Simulation summary

Within r²SCAN+rVV10, a germanium dopant on a gallium site in AuGa<sub>2</sub>Se<sub>4</sub> (No. 111) (1 out of 8) is found to have a substitution energy of 0.8 eV.

Within r2SCAN, Fe substituting for Rh in ScRhCu2 (P4/mmm) (1 in 8) (remark: doubtful) is found to have a substitution energy of 2.6 eV.

A chromium dopant on an iron site in Fe<sub>2</sub>PtPdSi<sub>2</sub> (No. 99) (1 out of 8) was studied in r2SCAN, where its substitution energy equals 0.3 eV.

Within PET-OMat-S (machine-learned potential), a copper dopant on a silver site (site 1 of 3) in Pt<sub>3</sub>Ag<sub>5</sub> (No. 166) (1 out of 20) is found to have a substitution energy of 0.0 eV.

Substitutional beryllium in diamond (carbon) (1 out of 54) was studied in MACE-MPA-0 (machine-learned potential), where its substitution energy equals 4.8 eV.

Within PET-OMat-S (machine-learned potential), Gd substituting for Y in Y2Fe3Si (P63/mmc) (1 in 12) is found to have a substitution energy of 0.1 eV.

A mercury dopant on an aluminum site in aluminum antimonide (No. 216) (1 out of 27) was studied in AM05 (remark: doubtful: it includes the strain energy of another functional's geometry), where its substitution energy equals 0.8 eV.

Within WC, a barium dopant on a rubidium site in Rb<sub>2</sub>Pt<sub>3</sub>Se<sub>4</sub> (No. 69) (1 out of 8) (remark: doubtful: it includes the strain energy of another functional's geometry) is found to have a substitution energy of -0.4 eV.

A boron dopant on a carbon site (site 2 of 2) in TiMoC (No. 160) (1 out of 8) was studied in PBEsol, where its substitution energy equals 0.7 eV.

Within WC, Bi substituting for Al in B2 RhAl (Pm-3m) (1 in 16) (remark: doubtful: it includes the strain energy of another functional's geometry) is found to have a substitution energy of 4.9 eV.

Within HSE06, Al substituting for Ni in Ni2GeO4 (Fd-3m) (1 in 8) (remark: doubtful: it includes the strain energy of another functional's geometry) is found to have a substitution energy of -1.3 eV.

Within MACE-MPA-0 (machine-learned potential), a P(S) center in hexagonal Cd3SSeTe (P63mc) (1 of 6 replaced) is found to have a substitution energy of 1.1 eV.